An As_Ge center (next to 2 Ni, 3 Pd and 1 Pt) in NiPd2PtGe4 [#6] (6.25% As doping) was studied in DFT-PBE, where its electronic DOS in a window of about ±0.4 eV centered on the Fermi energy equals 0.344 states/eV per atom.
A neutral Al-on-Rh antisite in RhAl3 [Pm-3m] (32-atom cell) was studied in DFT-PBEsol, where its electronic DOS in a window of about ±0.4 eV centered on the Fermi energy equals 0.326 states/eV per atom.
A Zn_Al center in Al4CuRu [#123] (12.5% Zn doping) was studied in DFT-r2SCAN, where its electronic DOS in a window of about ±0.4 eV centered on the Fermi energy equals 0.331 states/eV per atom.
Within DFT-PBEsol, Nb3Ga2 [P4/mbm] is found to have an electronic DOS in a window of about ±0.4 eV centered on the Fermi energy of 0.419 states/eV per atom.
Co3NiSi8 [Pm-3m] was studied in DFT-r2SCAN, where its electronic DOS in a window of about ±0.4 eV centered on the Fermi energy equals 0.233 states/eV per atom.
A neutral P vacancy in Nb4CoP [P4/mcc] (24-atom cell) was studied in DFT-PBEsol, where its electronic DOS in a window of about ±0.4 eV centered on the Fermi energy equals 1.001 states/eV per atom.
Within DFT-PBE, a neutral Mo vacancy in MoP [P3m1] (36-atom cell) is found to have an electronic DOS in a window of about ±0.4 eV centered on the Fermi energy of 0.416 states/eV per atom.
Hg2SnCdS4 [#123] was studied in DFT-PBE (remark: doubtful), where its electronic DOS in a window of about ±0.4 eV centered on the Fermi energy equals 0.192 states/eV per atom.
Within DFT-r2SCAN, W substituting for Hf in HfTiSi4 [F222] (1 in 6) is found to have an electronic DOS in a window of about ±0.4 eV centered on the Fermi energy of 0.288 states/eV per atom.
Within LAK, As substituting for Ge in Pt2GeSi [P21/m] (25% As) is found to have an electronic DOS in a window of about ±0.4 eV centered on the Fermi energy of 0.297 states/eV per atom.
A neutral V_Ta center in ordered TaAs0.5P0.5 [#187] (supercell size: 36 atoms) was studied in r2SCAN+SOC, where its electronic DOS in a window of about ±0.4 eV centered on the Fermi energy equals 0.322 states/eV per atom.
A Mg_Ga center (3-fold site) in AlGaNAs [#156] (25% Mg doping) was studied in RPBE+D3 (remark: doubtful), where its electronic DOS in a window of about ±0.4 eV centered on the Fermi energy equals 0.171 states/eV per atom.
Within DFT (LDA), an Al_Ir center in IrO2 [#136] (1/8 substitution) is found to have an electronic DOS in a window of about ±0.4 eV centered on the Fermi energy of 0.447 states/eV per atom.
Al9Ir2 [#14] was studied in DFT (LDA), where its electronic DOS in a window of about ±0.4 eV centered on the Fermi energy equals 0.226 states/eV per atom.
3C-Ag was studied in DFT-PBE, where its electronic DOS in a window of about ±0.4 eV centered on the Fermi energy equals 0.279 states/eV per atom.
As substituting for S (next to 3 Mo) in MoZrS4 [P-6m2] (1 in 16) was studied in PBE+D3(BJ), where its electronic DOS in a window of about ±0.4 eV centered on the Fermi energy equals 0.290 states/eV per atom.
Within DFT-PBEsol, a Hf_Ti center in alpha-Ti [#194] (+1.6% biaxial strain in the (0001) plane, 1/36 doping) is found to have an electronic DOS in a window of about ±0.4 eV centered on the Fermi energy of 1.212 states/eV per atom.
Within DFT-PBE, a neutral V_N center (site 2 of 2) in Ti5CN4 [#166] (supercell size: 40 atoms) is found to have an electronic DOS in a window of about ±0.4 eV centered on the Fermi energy of 0.374 states/eV per atom.
Ti3Cr2N5 [C2/m] was studied in DFT-PBE (remark: doubtful: the k-mesh, or the interpolation on it, may be too coarse), where its electronic DOS in a window of about ±0.4 eV centered on the Fermi energy equals 0.388 states/eV per atom.
D019 Al3Y was studied in revPBE, where its electronic DOS in a window of about ±0.4 eV centered on the Fermi energy equals 0.331 states/eV per atom.
A neutral V_Zn center in ZnCu3Mg2 [#166] (supercell size: 24 atoms) was studied in DFT (LDA) (remark: doubtful: the average over energy may be far from the value at the Fermi level itself, and can even change the other way), where its electronic DOS in a window of about ±0.4 eV centered on the Fermi energy equals 0.374 states/eV per atom.
MoRh [R-3m] (under -1% of biaxial strain in the (0001) plane ({111} on the underlying cubic axes)) was studied in WC, where its electronic DOS in a window of about ±0.4 eV centered on the Fermi energy equals 0.948 states/eV per atom.
Within DFT-PBE, CuAu [#187] (remark: doubtful) is found to have an electronic DOS in a window of about ±0.4 eV centered on the Fermi energy of 0.310 states/eV per atom.
Co2MoVSi2 [#31] was studied in DFT (LDA), where its electronic DOS in a window of about ±0.4 eV centered on the Fermi energy equals 0.745 states/eV per atom.
An In_Ti center in PtTiS4 [#164] (1/4 substitution) was studied in r2SCAN+rVV10, where its electronic DOS in a window of about ±0.4 eV centered on the Fermi energy equals 0.163 states/eV per atom.
Within DFT-PBE, Si6C5Ge [#25] is found to have an electronic DOS in a window of about ±0.4 eV centered on the Fermi energy of 0.078 states/eV per atom.
Within PBE+D3, a Sn_Tl center in B2 TlMg (12.5% Sn doping) is found to have an electronic DOS in a window of about ±0.4 eV centered on the Fermi energy of 0.433 states/eV per atom.
InPt4La [#119] (+1% biaxial strain in the (001) plane) was studied in DFT-PBE, where its electronic DOS in a window of about ±0.4 eV centered on the Fermi energy equals 0.438 states/eV per atom.
Within DFT-PBE, a Zr_Hf center in MoTi2HfN4 [#156] (1/4 substitution) is found to have an electronic DOS in a window of about ±0.4 eV centered on the Fermi energy of 0.528 states/eV per atom.
Within BLYP, a neutral Se_i center in GeSb2Se4 [#166] (supercell size: 28 atoms) is found to have an electronic DOS in a window of about ±0.4 eV centered on the Fermi energy of 0.421 states/eV per atom.
Within DFT-PBEsol, a Sb_Nb center in NbTaN [#156] (1/9 substitution) is found to have an electronic DOS in a window of about ±0.4 eV centered on the Fermi energy of 0.468 states/eV per atom.
Within DFT-PBEsol, a neutral V_Si center (3-fold site) in Si2CGe [#186] (supercell size: 32 atoms) is found to have an electronic DOS in a window of about ±0.4 eV centered on the Fermi energy of 0.194 states/eV per atom.